Formula  Case  Functional  Remark  Result
pair of neutral Al and La atoms in vacuum  lowest potential curve found, separated-atom asymptote set to zero  scalar-relativistic ωB97M-V  not checked against measurements  V(r = 2 Å) 1.676 eV; V(r = 2.2 Å) -0.098 eV; V(r = 2.4 Å) -0.780 eV
an isolated pair of neutral Bi atoms  lowest electronic state found, relative to the separate atoms  scalar-relativistic PBE0  not checked against measurements; lacks spin-orbit coupling, which matters here  V(r = 2 Å) 4.715 eV; V(r = 2.2 Å) 0.070 eV; V(r = 2.4 Å) -1.812 eV; V(r = 2.6 Å) -2.272 eV
an isolated pair of neutral I and Ir atoms  lowest electronic state found, relative to the separate atoms  scalar-relativistic Hartree-Fock  not checked against measurements  V(r = 0.9 Å) 523.5 eV; V(r = 1 Å) 333.5 eV; V(r = 1.1 Å) 215.5 eV
pair of neutral He and La atoms in vacuum  lowest potential curve found, separated-atom asymptote set to zero  scalar-relativistic MP2  not checked against measurements  V(r = 0.8 Å) 66.71 eV; V(r = 0.9 Å) 43.98 eV; V(r = 1 Å) 29.94 eV; V(r = 1.1 Å) 20.87 eV; V(r = 1.2 Å) 14.71 eV; V(r = 1.3 Å) 10.38 eV
pair of neutral Ge and As atoms in vacuum  lowest potential curve found, separated-atom asymptote set to zero  scalar-relativistic PBE0  not checked against measurements  V(r = 0.6 Å) 934.3 eV; V(r = 0.7 Å) 543.5 eV; V(r = 0.8 Å) 305.2 eV; V(r = 0.9 Å) 178.6 eV; V(r = 1 Å) 108.8 eV; V(r = 1.1 Å) 68.10 eV
pair of neutral Cr and Ru atoms in vacuum  lowest potential curve found, separated-atom asymptote set to zero  scalar-relativistic PBE0  not checked against measurements  V(r = 0.6 Å) 970.9 eV; V(r = 0.7 Å) 529.1 eV; V(r = 0.8 Å) 294.2 eV; V(r = 0.9 Å) 169.2 eV; V(r = 1 Å) 99.13 eV; V(r = 1.1 Å) 57.85 eV
pair of neutral N and Fe atoms in vacuum  lowest potential curve found, separated-atom asymptote set to zero  scalar-relativistic ωB97M-V  not checked against measurements  V(r = 0.9 Å) 28.56 eV; V(r = 1 Å) 14.69 eV; V(r = 1.1 Å) 6.732 eV; V(r = 1.2 Å) 2.271 eV; V(r = 1.3 Å) 0.073 eV; V(r = 1.4 Å) -1.245 eV
pair of neutral Si and Y atoms in vacuum  lowest potential curve found, separated-atom asymptote set to zero  scalar-relativistic r2SCAN  not checked against measurements  V(r = 1.8 Å) 2.053 eV; V(r = 2 Å) -0.760 eV; V(r = 2.2 Å) -1.884 eV